Simulation summary

Calculations on tetragonal Ir2Rh2Y3Zr (P4mm, tetragonal) (2/2 superlattice) with PET-OMAD-S (machine-learned potential) yield a Debye temperature from elastic constants of 241.3 K.

With PBEsol, we obtain for tetragonal CrFePt6 (P4/mmm, tetragonal) (1/1 superlattice) a net magnetization of 0.89 μ_B/atom.